{"formula": "SiMe3F adsorbed on bare monoclinic ZrO2(-111)", "case": "coverage 0.75 per nm², intact", "xc": "ωB97M-V//r2SCAN+rVV10", "remark": "not checked against measurements; at best metastable, as a reacted form is lower in r2SCAN+rVV10", "E_ads (negative for stable adsorption) [eV]": -1.12}
{"formula": "AlF surface species on a Ni2Al3(10-11) slab with aluminum termination", "xc": "RPBE//rev-vdW-DF2", "remark": "the same calculation in rev-vdW-DF2 missed its lab check", "adsorption energy (negative values indicate binding) [eV]": -1.98, "formation energy relative to Al(s), HF(g) and H2(g) [eV]": -1.92}
{"formula": "pyridine adsorbed on fluorinated hexagonal La2O3(0001), with 15.0 F per nm²", "case": "coverage 0.83 per nm², intact", "xc": "r2SCAN+rVV10", "remark": "not checked against measurements; one of several forms of this termination; the surface is metastable, as it has a lower form", "E_ads (negative for stable adsorption) [eV]": -1.05}
{"formula": "ZnF2 adsorbed on Pt(111)", "xc": "r2SCAN+rVV10//rev-vdW-DF2", "remark": "the same calculation in rev-vdW-DF2 missed its lab check", "adsorption energy (negative values indicate binding) [eV]": -1.49, "formation energy relative to Zn(s), HF(g) and H2(g) [eV]": -0.91}